Simulation summary

Within PBEsol+D3(BJ), LaInAl3 (I4mm) is found to have a volume of 21 Å³ per atom.
Within DFT-PBEsol, FrCs3Br4 (Cmmm) (remark: doubtful) is found to have a hole mass (harmonic mean over directions) of 1.522 m_e.